When the band of the Hf-O stretch of OH bonded to two Hf (mixed with the bend of OH bonded to two Hf; 2 modes per cell) at the reacting site after the step O-H* + TaCl5 → O-TaCl4* + HCl on hydroxylated monoclinic HfO2(-111), with 2.3 terminal OH and 2.3 bridging OH per nm² (1.3 nm² cell) is calculated with r²SCAN+rVV10 (remark: not checked against measurements; the product may have lower forms; less sure, as it couples to atoms that were held), the infrared band strength per cell for out-of-plane polarisation is 42 km/mol.

We ran transition-state theory with Eckart tunneling on CCSD(T)//ωB97X-D3(BJ) on the gas-phase reaction Cu(Me-amd) + H → Cu(CH3NC(CH2)NCH3) + H2 (Me-amd: N,N'-dimethylacetamidinate) (remark: not checked against measurements; its basis overbinds saddles with such heavy atoms, so the barrier is probably too low) and found that its log10 of the bimolecular rate constant in cm³/(molecule·s) at 100 °C (high-pressure limit) is -15.3, its log10 of the bimolecular rate constant in cm³/(molecule·s) at 200 °C (high-pressure limit) is -14.5, its log10 of the bimolecular rate constant in cm³/(molecule·s) at 300 °C (high-pressure limit) is -13.8 and its log10 of the bimolecular rate constant in cm³/(molecule·s) at 400 °C (high-pressure limit) is -13.4.

When the In_Ge–V_Ge center in Ge (at the measured lattice, charge -2, spin 1/2, about C2h symmetry, nucleus: Ge with 4 Ge at 2.44 to 2.46 Å, 2.46 Å from the atom with the most spin, mean of 4 alike) is calculated with r²SCAN on HSE06 geometries (remark: probably depends on the cell's size; sensitive to the k-mesh; rough, as it's sensitive to the k-mesh; the isotropic part lacks core polarization), the isotropic hyperfine coupling A_iso of the ⁷³Ge nucleus is -2.66 MHz and the ⁷³Ge dipolar hyperfine constant T (A∥ = a_iso + 2T) is -1.39 MHz.

We ran binary-encounter-Bethe (BEB) theory on G0W0 levels//ωB97X-D3(BJ) on gaseous CoF(CO)2 (name: dicarbonylfluorocobalt) (remark: not checked against measurements) and found that its total ionisation cross section σ_ion for 70 eV electrons is 10.4 Å², its total ionisation cross section σ_ion for 100 eV electrons is 10.9 Å², its total ionisation cross section σ_ion for 200 eV electrons is 9.98 Å², its total ionisation cross section σ_ion for 500 eV electrons is 6.66 Å² and its total ionisation cross section σ_ion for 1000 eV electrons is 4.28 Å².

We ran HISS on interstitial In near the interface of amorphous Al2O3 on amorphous InGa3Zn2O8 (5.7 Å into the amorphous InGa3Zn2O8 from interface 2, bonded to 6 O at charge +3, bonded to 1 In + 3 O at charge +1) (remark: one site in one model; a metastable level in HSE06; the glass itself may hold the carrier; the same calculation in HSE06 missed its lab check) and found that its thermodynamic transition level ε(+2/+1) relative to the valence band maximum of amorphous InGa3Zn2O8 is 2.89 eV.

We ran RPBE on rescaled r²SCAN geometries on a freestanding 0.47 nm (110) film of TaN [Fm-3m] (3-layer slab) (remark: not checked against measurements) and found that its E − E_bulk per atom at 0 K is 0.498 eV atom⁻¹ and its (E − E_bulk)/A at 0 K (A the nominal surface area) is 1.72 J m⁻².

We ran r²SCAN on r²SCAN+rVV10 geometries on a surface Pt atom (bonded to 9 Pt, and to Ti of the adsorbate; level with the adsorbate-free surface's top heavy atom; one of 2 alike) beside the adsorbed product of the step TiCl3* → TiCl2* + Cl* (earlier: TiCl4 dissociates at its bond to Cl) on bare Pt(111) (coverage 0.94 per nm²) (remark: the program warned about the relaxation's electronic state; the product may have lower forms) and found that its ground-state q_Bader(Pt) is -0.06 e and its Bader charge of Pt with the core hole (hole charge included) is 0.01 e.

We ran HSE06 on substitutional Si on the C site near the SiO2/4H-SiC(1-100) interface (0.7 Å past interface 1 into 4H-SiC, position bonded to 4 silicon atoms) (remark: one site in one model; includes a wider rearrangement of the stack; a charge may be bound only by the small cell; this method missed its lab check; includes rebonding) and found that its vertical (+1 → 0) level relative to the valence band maximum of 4H-SiC is 1.80 eV, its ionic relaxation energy in charge state 0 after a vertical transition from charge state +1 is 1.10 eV, its vertical (0 → +1) level relative to the valence band maximum of 4H-SiC is 0.10 eV, its ionic relaxation energy in charge state +1 after a vertical transition from charge state 0 is 0.59 eV and its configuration coordinate displacement ΔQ for the +1/0 transition is 2.8 amu^½ Å.